At the r²SCAN+rVV10 level, Na substituting for Mg in Mg2Sc3MnS8 in R-3m (1 in 4) shows an electronic DOS in a window of about ±0.4 eV centered on the Fermi energy of 0.099 states/eV per atom, a degree of spin polarisation around EF of 94.11 %, a total spin moment ms of the cell of 7 μ_B and a max. atomic spin moment ms of 3.904 μ_B.
At the HSE06 hybrid DFT level, triclinic Ti3Se in P1 shows an electronic DOS in a window of about ±0.4 eV centered on the Fermi energy of 0.521 states/eV per atom.